Computed values

compound, space group, theory, result
Mg3Zn7Ga2, R-3m, r²SCAN, mean Mg Bader volume 7.1 Å3; mean Zn Bader volume 19.3 Å3; mean Ga Bader volume 20.8 Å3
Ba₄InSn₃, "Pmm2, No. 25", r²SCAN, mean Ba Bader volume 33.4 Å3; mean In Bader volume 46.4 Å3; mean Sn Bader volume 48.1 Å3
ytterbium diiodide, "P3̄m1, No. 164", r2SCAN+rVV10, mean Yb Bader volume 17.8 Å3; mean I Bader volume 49.4 Å3
PdPtCu4, F-43m, r²SCAN, mean Pd Bader volume 15.6 Å3; mean Pt Bader volume 18.3 Å3; mean Cu Bader volume 10.4 Å3
TiCrMn, "Imma, No. 74", r²SCAN, mean Ti Bader volume 10.6 Å3; mean Cr Bader volume 14.2 Å3; mean Mn Bader volume 15.2 Å3
Ba₅Cd₂Sb₄O₂, "C2/m, No. 12", r2SCAN+rVV10, mean Ba Bader volume 27.2 Å3; mean Cd Bader volume 23.6 Å3; mean Sb Bader volume 40.9 Å3; mean O Bader volume 18.2 Å3
Hf₆RuTe₂, "P6̄2m, No. 189", r²SCAN, mean Hf Bader volume 17.6 Å3; mean Ru Bader volume 24.8 Å3; mean Te Bader volume 28.9 Å3
NaC₂O₂, "P2₁/c, No. 14", r²SCAN, mean Na Bader volume 8.8 Å3; mean C Bader volume 7.2 Å3; mean O Bader volume 18.7 Å3
Ba₂SrB₁₈, "P4/mmm, No. 123", r²SCAN, mean Ba Bader volume 21.8 Å3; mean Sr Bader volume 17.0 Å3; mean B Bader volume 9.4 Å3
Au₃In₂Sn₂, "C2/m, No. 12", r²SCAN, mean Au Bader volume 25.2 Å3; mean In Bader volume 23.1 Å3; mean Sn Bader volume 22.8 Å3
Cu₃(TeO₃)₂Cl₂, "C2/m, No. 12", r2SCAN+U+rVV10, mean Cu Bader volume 10.8 Å3; mean Te Bader volume 20.6 Å3; mean Cl Bader volume 30.7 Å3; mean O Bader volume 13.4 Å3
BiAuF₈, "P2₁/m, No. 11", r2SCAN+rVV10, mean Bi Bader volume 15.8 Å3; mean Au Bader volume 11.4 Å3; mean F Bader volume 14.0 Å3
ScCuAuZn, F-43m, r²SCAN, mean Sc Bader volume 10.3 Å3; mean Cu Bader volume 16.0 Å3; mean Au Bader volume 23.6 Å3; mean Zn Bader volume 14.0 Å3
Ba2MgSn3, Cm, r²SCAN, mean Ba Bader volume 31.6 Å3; mean Mg Bader volume 11.6 Å3; mean Sn Bader volume 45.9 Å3
CuSnAs, "P3m1, No. 156", r²SCAN, mean Cu Bader volume 14.9 Å3; mean Sn Bader volume 24.6 Å3; mean As Bader volume 23.5 Å3
YV₂Si₂, "I4/mmm, No. 139", r²SCAN, mean Y Bader volume 14.7 Å3; mean V Bader volume 12.7 Å3; mean Si Bader volume 21.6 Å3